Computed values

1. hydroxylated monoclinic HfO2(001), with 7.6 bridging OH per nm², surface Hf atom (bonded to 6 O; 1.5 Å below the adsorbate-free surface's top heavy atom) beside reacted Zr(NMe2)4 (turned into C8H26N4Zr (with H2 from the slab, on O)), coverage 0.95 per nm²: r2SCAN+rVV10 (remark: other products may be lower) min. Hf-O bond distance 1.99 Å, distance from Hf to its farthest bonded O neighbor 2.38 Å